BiMg2InO6 (space group R3) by HSE06 → average volume per atom 11.7 Å3/atom
Tl2MoO2F4 (space group Cm) by DD-r2SCANH with spin-orbit coupling → minimum direct energy gap less the fundamental gap with the dielectric-dependent hybrid DD-r²SCANH 0.23 eV
Cs2Cu2SnS4 (space group Ibam) by r²SCAN → formation enthalpy -0.83 eV per atom
wurtzite CdS (space group P63mc) by HSE06+D3 → formation enthalpy -0.74 eV per atom [expt.: formation enthalpy = -161.9 kJ/mol (greenockite, 298.15 K)]
Cs2S2O5 (space group C2/c) by r2SCAN+rVV10 → average volume per atom 21.6 Å3/atom
IrPt2B3 (space group P6_3/mmc) by time-dependent LDA → main peak position of the TDDFT energy-loss function 29.1 eV
TmHg2 (space group P6/mmm) by r²SCAN → formation enthalpy -0.44 eV per atom
Zr2PdN (space group Cmcm) by PBEsol, from the Fermi surface → average plasma frequency 3.97 eV
CaPd5 (space group P6/mmm) by r²SCAN → magnetization M 0.00 μB per atom
InSnSeCl (space group P4/nmm) by vdW-DF3-opt2 → computed smallest direct gap 0.37 eV
Tm2Cd5Zn2 (space group C2/m) by r²SCAN → formation enthalpy -0.27 eV per atom
BaTiB2O6 (space group Cm) by r²SCAN → density 3.87 g/cc, energy above the convex hull of competing phases 67 meV per atom, cohesive energy E_c 6.60 eV per atom
SbPSe3 (space group P3), gap: HSE06, wavelength: 589, thickness: 50 by an independent-particle absorption spectrum (r2SCAN, shifted to HSE06's gap) → computed absorption onset relative to the band gap 0.11 eV, optical constant n at 589 nm 3.95, birefringence Δn at 589 nm 0.268
Mg2HgAl (space group P4/mmm) by r²SCAN → magnetization M 0.00 μB per atom
BeB2Se4 (space group I-42m) by r²SCAN → ε(0) 8.7
InSnF3 (space group P2_1/c) by r2SCAN with independent particles and HSE06's gap, where absorption reaches 1 per μm (remark: by direct transitions alone, 0.27 eV above the indirect gap) → absorption onset (α = 1 μm⁻¹) 2.85 eV
dirhodium trioxide(II) by Boltzmann equation in r2SCAN → mean phonon thermal conductivity at 300 K calculated with the r2SCAN functional 48.6 W/(m K)
PbEuCl4 (space group P4/mmm) by r2SCAN+rVV10 → formation enthalpy -2.12 eV per atom
paratellurite (tellurium(IV) oxide) by r²SCAN → electron density-of-states effective mass 2.67 m0, m*_e along the lightest axis 0.99 m0, heaviest principal electron mass 1.33 m0, CB to CB+1 separation ΔE at the CBM k-point 1.17 eV, DOS effective mass m_d* for holes 6.85 m0, hole effective mass in the lightest direction 2.29 m0
TiMoP4 (space group Cm) by r²SCAN → formation enthalpy -0.68 eV per atom
BaNbO2N (space group Pmc2_1) by at 0 K, r2SCAN → largest clamped electro-optic coefficient 23.20 pm/V, max. n³r^S 330.5 pm/V, constant-strain n³r normalised by the permittivity along the field for the most favourable direction 14.80 pm/V
Na2LiAuTe2 (space group Pmc2_1) by r2SCAN+rVV10 → magnetization M 0.00 μB per atom
SnGeS2 (space group R3m) by r²SCAN → average volume per atom 27.5 Å3/atom
TiGePo (space group P4/nmm) by r²SCAN → magnetization M 0.00 μB per atom